Simulation summary

## a-GaZnO (Ga:Zn = 2:1), Zn atom (neighbours O at 1.89, 2.00, 2.00 and 2.11 Å; nearest metal Ga at 3.11 Å; 5.13 Å from the defect) at an O vacancy holding one H (charge 0; as H on metal; the missing O was bonded to 3 Ga; nearest metals Ga at 2.2 Å, Ga at 2.3 Å, Ga at 2.4 Å, Ga at 2.7 Å and Zn at 3.0 Å)
HSE06 on r2SCAN geometries results
remark: not checked against measurements; a learned potential made the glass; the isotropic part lacks core polarization; this form is never the stable one in HSE06
⁶⁷Zn isotropic hf coupling: 14.5 MHz
principal ⁶⁷Zn HFCC (smallest in magnitude): 14.1 MHz
intermediate-magnitude principal value of the ⁶⁷Zn hyperfine tensor: 14.3 MHz
largest-magnitude principal component of the zinc-67 hyperfine interaction: 15.0 MHz